Computed values

1. Hg4Cd2Se5S (space group No. 1): r2SCAN meta-GGA E_f -0.4 eV/atom
2. GaPd2Pt3 (space group No. 12): HSE06 hybrid DFT (remark: doubtful: it includes the strain energy of another functional's geometry) E_f -0.3 eV/atom
3. Ge6SnSe8 (space group No. 148): rVV10 E_f -0.2 eV/atom
4. ilmenite-type zinc metatitanate (space group No. 148): r2SCAN+D3(BJ)-ATM E_f -2.7 eV/atom; vs expt.: formation enthalpy = -309.1 kcal/mol (298 K)
5. InPdLa (space group No. 189): optPBE-vdW (remark: doubtful: it includes the strain energy of another functional's geometry) E_f -0.8 eV/atom
6. ordered Mg0.4Zn0.6Se0.8Te0.2 (space group No. 160): WC (remark: doubtful: it includes the strain energy of another functional's geometry) E_f -0.7 eV/atom
7. Cu10MoV (space group No. 12): vdW-DF-C09 (remark: doubtful: it includes the strain energy of another functional's geometry) E_f 0.2 eV/atom
8. AgSeO3 (space group No. 11), free-standing 2D crystal, 1 layer: r2SCAN+rVV10 E_f -0.4 eV/atom
9. WTa2S5Se (space group No. 8), free-standing 2D crystal, 1 layer: rVV10 E_f -0.9 eV/atom
10. YTi2Al4 (space group I4/mmm): r2SCAN+SOC E_f -0.5 eV/atom
11. Ga2ZnCu2Se5 (space group No. 8): r2SCAN meta-GGA E_f -0.6 eV/atom
12. Al2Rh3Mo (space group No. 123): MACE-MPA-0 (machine-learned potential) E_f -0.8 eV/atom
13. Al2B5N7 (space group No. 160): GGA-PBEsol E_f -1.1 eV/atom
14. Ba2CdAsBi (space group No. 36): PET-MAD-S 1.6+D3(BJ) (machine-learned potential) E_f -1.1 eV/atom
15. Ag2CaS2 (space group No. 164): MS2 (remark: doubtful: it includes the strain energy of another functional's geometry) E_f -0.9 eV/atom
16. ordered Cd0.6Zn0.4S0.4Te0.6 (space group No. 44): HSE06 hybrid DFT E_f -0.7 eV/atom